Computed values

Within r2SCAN meta-GGA, a Mg–H defect pair (Mg_Si–H_i) in α-quartz SiO2 (space group P3221, No. 154) (charge -1, atom: O with 1 H at 0.99 Å, 1 Si at 1.64 Å and 1 Mg at 2.07 Å, 1.0 Å from the defect) is found to have a ground-state q_Bader(O) of -1.51 e and a change in O Bader charge relative to the perfect crystal of 0.11 e.